{"compound": "tetragonal MoPt5Cu4", "space_group": "P4/mmm, no. 123", "system": "(110) surface, 3.9-Å-thick slab", "method": "r2SCAN meta-GGA", "average nearest-neighbor distance [Å]": 2.581, "distance between the top and bottom atomic planes of the slab [Å]": 2.114, "shortest interatomic distance d_min [Å]": 2.544}
{"compound": "orthorhombic KCNS", "space_group": "Pbcm, no. 57", "system": "(010) surface, 16.4-Å-thick slab", "method": "DFT (PBEsol)", "average nearest-neighbor distance [Å]": 1.719, "distance between the top and bottom atomic planes of the slab [Å]": 15.26, "shortest interatomic distance d_min [Å]": 1.186}
{"compound": "FeZn2", "space_group": "Cmcm", "system": "(010) surface, 13.9 Å film", "method": "DFT (PBEsol)", "average nearest-neighbor distance [Å]": 2.531, "distance between the top and bottom atomic planes of the slab [Å]": 12.73, "shortest interatomic distance d_min [Å]": 2.501}
{"compound": "rhombohedral TeSe2", "space_group": "R-3m, no. 166", "system": "2D slab, 1-layer slab", "method": "HSE06+D3", "average nearest-neighbor distance [Å]": 2.789, "vertical height h between the lowest and highest atoms [Å]": 3.273, "lattice parameter a [Å]": 3.912}
{"compound": "AgAsO3", "space_group": "C2/m", "system": "(110) surface, 4.1 Å film", "method": "DFT (PBEsol)", "average nearest-neighbor distance [Å]": 1.787, "distance between the top and bottom atomic planes of the slab [Å]": 3.141, "shortest interatomic distance d_min [Å]": 1.664}
{"compound": "AgZnGaS3", "space_group": "Cm", "system": "(010) surface, 3.8 Å film", "method": "HSE06 hybrid DFT", "average nearest-neighbor distance [Å]": 2.259, "distance between the top and bottom atomic planes of the slab [Å]": 2.402, "shortest interatomic distance d_min [Å]": 2.195}
{"compound": "rhombohedral BaLaTe2", "space_group": "R-3m, no. 166", "system": "(10-10) surface, 5.4-Å-thick slab", "method": "r2SCAN meta-GGA", "average nearest-neighbor distance [Å]": 3.253, "distance between the top and bottom atomic planes of the slab [Å]": 7.732, "shortest interatomic distance d_min [Å]": 3.097}
{"compound": "SrNi2Si2N", "space_group": "I4/mmm", "system": "(100) surface, 7.6 Å film", "method": "r2SCAN meta-GGA", "average nearest-neighbor distance [Å]": 2.033, "distance between the top and bottom atomic planes of the slab [Å]": 5.934, "shortest interatomic distance d_min [Å]": 1.698}
{"compound": "hexagonal TaSnSe2", "space_group": "P6_3/mmc, no. 194", "system": "(11-20) surface, 8.5-Å-thick slab", "method": "r2SCAN meta-GGA", "average nearest-neighbor distance [Å]": 2.630, "distance between the top and bottom atomic planes of the slab [Å]": 7.325, "shortest interatomic distance d_min [Å]": 2.443}
{"compound": "orthorhombic ZrAgAl", "space_group": "Cmcm, no. 63", "system": "(110) surface, 9.1-Å-thick slab", "method": "r2SCAN meta-GGA", "average nearest-neighbor distance [Å]": 2.708, "distance between the top and bottom atomic planes of the slab [Å]": 8.282, "shortest interatomic distance d_min [Å]": 2.578}
{"compound": "monoclinic Bi2In3SbTe9", "space_group": "Cm, no. 8", "system": "2D slab, 2 ML", "method": "HSE06+D3", "average nearest-neighbor distance [Å]": 2.935, "vertical height h between the lowest and highest atoms [Å]": 17.56, "average interlayer spacing [Å]": 10.35}
{"compound": "tetragonal Mn3Fe", "space_group": "I4/mmm, no. 139", "system": "(100) surface, 3.5-Å-thick slab", "method": "DFT (PBEsol)", "remark": "doubtful", "average nearest-neighbor distance [Å]": 2.386, "distance between the top and bottom atomic planes of the slab [Å]": 4.344, "shortest interatomic distance d_min [Å]": 2.337}
{"compound": "rhombohedral PtNi2Si3", "space_group": "R3m, no. 160", "system": "(11-20) surface, 3.7-Å-thick slab", "method": "r2SCAN meta-GGA", "average nearest-neighbor distance [Å]": 2.280, "shortest interatomic distance d_min [Å]": 2.184}
{"compound": "Co2AgAl3", "space_group": "P4/mmm", "system": "(110) surface, 4.0 Å film", "method": "DFT (PBEsol)", "average nearest-neighbor distance [Å]": 2.490, "distance between the top and bottom atomic planes of the slab [Å]": 2.115, "shortest interatomic distance d_min [Å]": 2.421}
{"compound": "rhombohedral LuBiO3", "space_group": "R3c, no. 161", "system": "(11-20) surface, 11.8-Å-thick slab", "method": "HSE06 hybrid DFT", "average nearest-neighbor distance [Å]": 2.128, "distance between the top and bottom atomic planes of the slab [Å]": 11.06, "shortest interatomic distance d_min [Å]": 2.037}
{"compound": "tetragonal WCr8", "space_group": "I4/mmm, no. 139", "system": "(110) surface, 18.2-Å-thick slab", "method": "r2SCAN meta-GGA", "average nearest-neighbor distance [Å]": 2.423, "distance between the top and bottom atomic planes of the slab [Å]": 16.27, "shortest interatomic distance d_min [Å]": 2.380}